DFT results

compound, space group, method, electron effective mass [m_e]
tetragonal Ag2ZnI4 (silver tetraiodozincate), "I-4, no. 82", PBEsol+D3(BJ), 0.19